Within HSE, Ge<sub>La</sub>-V<sub>O</sub> in hexagonal La<sub>2</sub>O<sub>3</sub> [P-3m1, no. 164] (charge 0, spin 1/2, on the O site with 4 La at a mean 2.39 Å, about Cs symmetry, nucleus: La with 6 O at 2.32 to 2.84 Å, 3.91 Å from the atom with the most spin) (remark: this charge is never the stable one; the isotropic part lacks core polarization) is found to have a ¹³⁹La isotropic hyperfine coupling constant of 139 MHz and a lanthanum-139 axial hyperfine parameter b (with A∥ = a + 2b) of 7.90 MHz.